Formula  Space group  Case  Theory  Remark  Highest optical phonon frequency at Γ [cm⁻¹]
Ta2NbV3Mn6  Cmmm, #65  +2% (010) biaxial strain  r2SCAN  without LO-TO splitting  335
Al2At3  I4_1/amd, #141  lattice parameters set to Tl2At3 values  r2SCAN  without LO-TO splitting  103
SrRhGa  P4/nmm  +1.5% biaxial strain in the (001) plane, other dimensions held  MACE-MPA-0 (machine-learned potential)  without LO-TO splitting  203
Sr4Zn  I4/mmm  -  HSE06  without LO-TO splitting  108
K2BaSnI6  R3, #146  uniaxial [11-20] strain of -0.8%  HSE06  without LO-TO splitting  106
PtZn2Ga  P6_3/mmc, #194  -  PBEsol  without LO-TO splitting  243
Ga3AlP3N  Amm2, #38  -  r2SCAN  without LO-TO splitting  473
SrCa3Ag  Pm-3m, #221  -  PET-OMAD-S (machine-learned potential)  without LO-TO splitting  207
InB3PSb3  Pmm2, #25  -  HSE06  without LO-TO splitting  702
ZrSeTe  C2/m  -1.6% uniaxial strain along [100]  rVV10  without LO-TO splitting  222
Hf2S3Se  Pm, #6  -1.5% (100) biaxial strain  r²SCAN+D3(BJ)  without LO-TO splitting  333
Pt3Se4Te2  P3m1  -0.8% uniaxial strain along [11-20]  rVV10  without LO-TO splitting  198